DFT results

Ta2SnTiO8 (I-42m)
functional: r2SCAN+rVV10
formation energy from the elements: -2.68 eV atom⁻¹

Ti2Mo4Co7 (R3m, rhombohedral)
functional: PBEsol
formation energy from the elements: -0.19 eV atom⁻¹

InGa3Sb4 (R3m)
functional: LDA
formation energy from the elements: -0.10 eV atom⁻¹

ZnO (F-43m)
functional: WC
formation energy from the elements: -1.55 eV atom⁻¹
measured: ZnO (wurtzite, P63mc): formation enthalpy -83.2 kcal/mol